formula	system	functional	remark	ECN_av(Al)	mean aluminum bond length ⟨d⟩ [Å]	avg. Al partial charge (Bader) [e]	mean number of cations bound to F	mean fluorine bond length ⟨d⟩ [Å]	avg. F partial charge (Bader) [e]
substrate-free HfO2 film 6 cation layers thick, cut parallel to the (101) plane of the tetragonal P42/nmc crystal	indexed on a 3.6 × 3.6 × 5.2 Å cell, bare, doped with 1 Al for Hf and 1 F for O per 45 Å² cell, dopants in the outermost cation layer	r2SCAN+rVV10	not checked against measurements; the doped film is only metastable	4.7	1.852	2.50	1	2.000	-0.76